First-principles data

CdAg$_{2}$Ce (#225) by SevenNet-0 (machine-learned potential) => lowest optical phonon frequency at Γ (imaginary shown as negative) 69.42 cm^-1
CaBa (#194) by HSE06 hybrid DFT => DOS near E$_{F}$ (about ±0.2 eV) 1.044 states/eV per atom, Fermi velocity averaged over the Fermi surface 2.648 10⁵ m/s